Simulation summary

Compound, Symmetry, System, measured, Theory, Remark, Result
Rb2AgAuH6(100) slab, I4/mmm, d_slab = 5.8 Å, -, DFT-HSE06, -, γ_surf 0.14 J m⁻²
Y6C2PS3, C2/m, -, -, r²SCAN+SOC, -, "near-Fermi-level density of states (DOS, window half-width ≈ 0.4 eV) 0.167 states/eV per atom"
bridgmanite (magnesium metasilicate), Pnma, "Ge-on-Mg substitution, 1 out of 8", "undoped MgSiO3 (enstatite, Pbca): band gap = 8.8 eV (300 K, normal-incidence specular reflectance)", DD-RSH-CAM, -, calculated largest energy gap near the Fermi level 6.770 eV; calculated energy gap between occupied and unoccupied states 6.770 eV
LaRu2In2B, P4/mmm, "C-on-B substitution, 1 out of 4", -, PET-OMat-S (machine-learned potential), -, ΔE_sub 1.04 eV
Y4SiAsS2, P2/m, -, -, DFT-r2SCAN, -, a 6.973 Å; b lattice parameter 4.038 Å; c lattice constant 7.006 Å
TiNbAl6(010) slab, C2/m, d_slab = 9.5 Å, -, DFT-PBEsol, -, workfunction 4.41 eV
Zr2Rh2Ag(100) slab, P4/mbm, d_slab = 11.2 Å, -, DFT-HSE06, -, workfunction 3.79 eV
BaAuZnGa2(100) slab, I-4m2, d_slab = 4.6 Å, -, DFT-r2SCAN, -, calculated Eg 0.00 eV
CaLa2Zn(110) slab, P4mm, d_slab = 10.3 Å, -, rev-vdW-DF2, doubtful: it includes the strain energy of another functional's geometry, γ_surf 0.81 J m⁻²
Y2GaSi2, Immm, "(100) surface, 4.0 Å film", -, SCAN+rVV10, -, workfunction 3.44 eV
Ni3AgCu2Sn2, P-4m2, "neutral Cu antisite on the Sn site, 32-site supercell, all Δμ = 0 relative to the elemental phases", -, DFT-r2SCAN, -, formation enthalpy 0.51 eV
Ca2AlGeAs(010) slab, P21/m, d_slab = 4.2 Å, -, DFT-HSE06, -, E_vac − E_VBM 3.66 eV
TlHfS2F, P21/m, -, -, DFT-PBEsol, doubtful, me* 0.70 m_e
SrHgPb, P63mc, -, -, PET-OMat-S (machine-learned potential), -, mean atomic volume 31.6 Å³ per atom
HfTi5Ga6, Immm, -, -, DFT-PBEsol, -, elastic-constant Debye temperature TD 416.1 K
HfZrI2Br2Cl2, C2, -, -, DFT (LDA), -, calculated Eg 0.00 eV
TiSnPt2Se8, P-1, "Sb-on-Pt substitution, 1 out of 4", -, r²SCAN+rVV10, -, ΔE_sub 0.61 eV
GaAl4B3P8, Cm, "neutral Al-site vacancy (site 3 of 3), 32-site supercell, all Δμ = 0 relative to the elemental phases", -, DFT (LDA), doubtful: it includes the strain energy of another functional's geometry, formation enthalpy 2.69 eV
Ni3Sn-type La3Al, P63/mmc, "(0001) surface, 13.4 Å film", -, DFT-PBEsol, -, workfunction 3.24 eV
NbMo5(010) slab, C2/m, d_slab = 6.7 Å, -, PET-OMAD-S (machine-learned potential), -, γ_surf 2.97 J m⁻²
MgPtNiAl, F-43m, "neutral Al antisite on the Ni site, 32-atom supercell", -, v2-sregTM, -, "near-Fermi-level density of states (DOS, window half-width ≈ 0.4 eV) 0.442 states/eV per atom"
Cu2CoIrS4, Pm, -, -, DFT-HSE06, -, calculated Eg 1.43 eV
Ni3Te2Se4(010) slab, C2/m, d_slab = 7.3 Å, -, r²SCAN+rVV10, doubtful: it includes the strain energy of another functional's geometry, γ_surf 0.81 J m⁻²
Zr2TaTiO8, C222, -, -, DFT-HSE06, "doubtful: the run may have ended in a false, metastable or unconverged electronic or spin state", calculated Eg 1.46 eV
LiOH, Ama2, -, -, DFT-HSE06, -, calculated Eg 6.56 eV
Fe2CoSn3, Cmmm, -, -, DFT-PBEsol, -, a 5.109 Å; b lattice parameter 9.247 Å; c lattice constant 4.263 Å; crystallographic density Dx 8.687 g/cm3; avg. NN distance rNN 2.573 Å; mean bond length at the Co site for 10-fold coordination 2.611 Å
HfMoZr4N6, Pm, -, -, TPSS, -, calculated Eg 0.00 eV
HfTiMoC2N, Imm2, -, -, MACE-MPA-0 (machine-learned potential), -, "energy of mixing ΔE_mix (reference states: Hf2MoC2N and Ti2MoC2N, both in space group Imm2) 15.36 meV per atom"
Ba2Sc2O5, Pbam, "Sr-on-Ba substitution, 1 out of 8", -, DFT-HSE06, doubtful: it includes the strain energy of another functional's geometry, ΔE_sub 0.03 eV
Ti4Ni2P3(010) slab, Amm2, d_slab = 10.7 Å, -, MACE-MPA-0 (machine-learned potential), -, γ_surf 1.97 J m⁻²
HfIrCoIn, Imm2, -, -, DFT-r2SCAN, -, bulk modulus K 181 GPa
NbOBr2, P-1, "sheet, 2 layers", -, rev-vdW-DF2, -, E_vac − E_VBM 5.87 eV